Calculated properties

LaPtGe3 (lanthanum platinum germanide) in No. 10 by r²SCAN → nearest neighbours (Ge–Ge) 2.45 Å, nearest neighbours (Pt–Ge) 2.46 Å, nearest neighbours (La–Ge) 3.18 Å